r2SCAN meta-GGA run on B in R-3m finished: density = 2.46 g/cm³, cohesive energy = 6.01 eV/atom, states at Fermi level = 0.112 per eV per atom; vs experiment: B (phase not stated): cohesive energy 135 kcal/mol (enthalpy of sublimation); B (β-rhombohedral, R-3m): density 2340 kg/m³
r2SCAN meta-GGA run on Rh2NbSn in I4/mmm finished: volume = 16.1 Å³/atom
r2SCAN+rVV10 run on BiAl3Te6 in P21/c finished: volume = 35.3 Å³/atom
r2SCAN+rVV10 run on CdIn2SnSb4 in Pmn21 finished: theoretical least direct gap = 0.08 eV